Calculated properties

When tetragonal HfCo4Al5 (P4/mmm) is calculated with HSE06, the density of states within about 0.2 eV of the Fermi level is 0.171 states/eV per atom.